Computed values

1. AgAl5S8 (space group F-43m), neutral S vacancy (next to 4 Al), 28-atom cell, from the pure elements: PET-OMat-S (machine-learned potential) formation energy 3.39 eV
2. ordered In0.5Al1.5O3 (space group #146), neutral O vacancy (3-fold site), 40-atom cell, from the pure elements: SevenNet-0 (machine-learned potential) formation energy 6.43 eV
3. HfNbC2(010) surface (space group #59), 6.9 Å film: DFT (PBE) mean distance to the nearest neighbour 2.210 Å, distance between the film's outermost nuclei 4.633 Å, shortest distance between two atoms 2.102 Å
4. Ti2CSn MAX phase, neutral Sn vacancy, 32-atom cell: DFT (PBE) mean outward shift of the defect site's first shell of neighbours -0.001 Å, largest shift of a host atom 0.041 Å